DFT results

Compound  Symmetry  System  Method  Remark  Result
B$_3$AlNSb$_3$  R3m, #160  -  DFT (PBEsol)  -  lowest zone-center optical phonon frequency (negative if imaginary) -366.4 cm^-1
TiHfSSe$_3$  P3m1, #156  at 0.5 gigapascals  r²SCAN+rVV10  -  lowest zone-center optical phonon frequency (negative if imaginary) 27.27 cm^-1
HOF  P2$_1$2$_1$2$_1$, #19  at 3 gigapascals  rVV10  -  lowest zone-center optical phonon frequency (negative if imaginary) 98.36 cm^-1
NbF$_4$  I4/mmm, #139  -2% [100] uniaxial strain  rVV10  -  lowest zone-center optical phonon frequency (negative if imaginary) 94.65 cm^-1
MgRuPdIn  F$\bar{4}$3m, #216  -2.4% biaxial strain in (111), no Poisson relaxation  PET-OMAD-S (machine-learned potential)  -  lowest zone-center optical phonon frequency (negative if imaginary) 164.9 cm^-1
BaCoSiO6  P312  on the lattice of BaIrSiO6  HSE12s  doubtful: the run may have ended in a false, metastable or unconverged electronic or spin state  lowest zone-center optical phonon frequency (negative if imaginary) -1580 cm^-1
InAlSb2  P-4m2  +1.6% biaxial strain in the (001) plane, other dimensions held  HSE06 hybrid DFT  -  lowest zone-center optical phonon frequency (negative if imaginary) 43.29 cm^-1
CaCdZnO$_3$  P2$_1$/m, #11  -  DFT (PBEsol)  -  lowest zone-center optical phonon frequency (negative if imaginary) 77.93 cm^-1; orientationally averaged electronic relative permittivity ε$_r$,∞ 5.190; lattice thermal conductivity at room temperature, averaged over x, y and z 2.431 W/(m·K); direction-averaged lattice contribution to the thermal conductivity at room temperature with every element isotopically pure 2.439 W/(m·K); static refractive index n(0) averaged over directions 2.278
Na$_2$TeI$_6$  P$\bar{3}$1m, #162  -  r²SCAN+D3(BJ)  -  lowest zone-center optical phonon frequency (negative if imaginary) 22.44 cm^-1
Cr$_2$Rh  Fd$\bar{3}$m, #227  -  DFT-LDA  -  lowest zone-center optical phonon frequency (negative if imaginary) 162.6 cm^-1
SnGe$_3$Se$_3$Te  Pm, #6  -2.4% biaxial strain in (001), no Poisson relaxation  r²SCAN+rVV10  -  lowest zone-center optical phonon frequency (negative if imaginary) 35.25 cm^-1
CdMg4O5  I-4m2  +6.75% shear strain between [001] and [100]  r2SCAN meta-GGA  -  lowest zone-center optical phonon frequency (negative if imaginary) 80.08 cm^-1; orientationally averaged electronic relative permittivity ε$_r$,∞ 3.265; static refractive index n(0) averaged over directions 1.807